{"formula": "orthorhombic ordered Hf₀.₅Zr₀.₅NbN₂", "sg": "Pmm2", "xc": "WC", "density of electronic states g(E) within roughly 0.2 eV on either side of the Fermi level [states/eV per atom]": 0.436}
{"formula": "trigonal Au₃Rb₅", "sg": "P3m1", "xc": "RPBE", "E_form [eV/atom]": -0.10}
{"formula": "rhombohedral SnPbSSe", "sg": "R3m", "case": "under biaxial strain of -1.6% in the (0001) plane", "xc": "PBE+SOC", "energy difference ΔE with respect to the unstrained lattice [meV per atom]": 3.254, "mean in-plane stress σ_∥ (positive = tensile) [GPa]": -1.218}
{"formula": "Re3Fe3Pt2", "sg": "Amm2", "xc": "GGA-PBEsol", "E_form [eV/atom]": -0.09}